Calculated properties

When O3-NaScO2 (R-3m) is calculated with r2SCAN, the density is 3.57 g/cm³, the energy above competing phases is -195 meV/atom and the cohesive energy is 5.81 eV/atom.

When FeAs2 (No. 140) (spin-unpolarized) is calculated with r2SCAN, the density is 7.96 g/cm³, the cohesive energy is 3.16 eV/atom and the states at Fermi level is 0.607 per eV per atom. As measured, FeAs2 (loellingite, Pnnm) has a density of 7.4 g/cm³.

We ran r2SCAN on BaPtIn3 (No. 107) and found that its density is 8.32 g/cm³, its energy above competing phases is 10 meV/atom, its cohesive energy is 3.67 eV/atom and its states at Fermi level is 0.49 per eV per atom.

We ran BEEF-vdW on YAgCdP2 (No. 156) and found that its density is 5.76 g/cm³.

When scheelite-type CaWO4 is calculated with r2SCAN, the density is 6.14 g/cm³, the energy above competing phases is -135 meV/atom and the cohesive energy is 6.44 eV/atom. As measured, it has a density of 6.1 g/cm³ (scheelite, synthetic).

When inverse perovskite Ti3InN is calculated with r2SCAN, the density is 6.13 g/cm³, the energy above competing phases is 28 meV/atom, the cohesive energy is 5.22 eV/atom and the states at Fermi level is 0.43 per eV per atom. When Ti3InN (Pm-3m) is measured, the density is 6.15 g/cm³ (cubic, X-ray density).

When Rb2SiF6 (No. 225) is calculated with r2SCAN, the density is 3.50 g/cm³, the energy above competing phases is -85 meV/atom and the cohesive energy is 4.69 eV/atom. In experiments on it, the density is 3.332 g/cm³.

When Ta4NiGe (No. 124) is calculated with r2SCAN, the density is 14.67 g/cm³, the energy above competing phases is 45 meV/atom, the cohesive energy is 7.05 eV/atom and the states at Fermi level is 0.65 per eV per atom.

When Ba2TaN3 (No. 15) is calculated with r²SCAN+rVV10, the density is 6.91 g/cm³, the energy above competing phases is -259 meV/atom and the cohesive energy is 5.90 eV/atom.

When zinc-blende BeTe is calculated with r2SCAN, the density is 5.01 g/cm³, the energy above competing phases is -465 meV/atom and the cohesive energy is 3.50 eV/atom. In the lab, it shows a density of 5.09 g/cm³ (zincblende, calculated (X-ray) density) and a cohesive energy of 661 kJ/mol (heats of formation).

When PtCd (No. 123) is calculated with r2SCAN, the density is 15.01 g/cm³, the energy above competing phases is -56 meV/atom, the cohesive energy is 3.78 eV/atom and the states at Fermi level is 0.26 per eV per atom.

We ran r²SCAN+rVV10 on KLuSe2 (No. 166) and found that its density is 5.62 g/cm³, its energy above competing phases is -178 meV/atom and its cohesive energy is 4.71 eV/atom.